Within rev-vdW-DF2, SiHI2 adsorbed on Si-terminated tetragonal MoSi2(112) precovered with 3.6 (Cp) per nm² (lateral cell area: 1.65 nm²) (remark: the layer rearranges into a higher form than its reference, and a lower one may exist; the search may have missed a lower arrangement of the layer) is found to have a smallest bond length between I of the adsorbate and Si of the surface of 3.00 Å, a shortest bond from adsorbate Si to surface Si of 2.43 Å, a maximum I-Si bond length within the adsorbate of 2.55 Å and a Si–H bond length in the adsorbate of 1.50 Å.